Computed values

H₂/porous h-BN (one molecule, free-standing monolayer, one six-atom ring removed, one H on each of the 6 pore-edge atoms) | transition-state theory on rev-vdW-DF2 on r²SCAN+rVV10 geometries (remark: not checked against measurements; rough, by a factor of ten or more; no tunnelling) | base-10 logarithm of the membrane-crossing rate per opening in s⁻¹ from the gas phase at 1 bar and 25 °C -4.6 | base-10 logarithm of the membrane-crossing rate per opening in s⁻¹ from the gas phase at 1 bar and 400 °C 2.1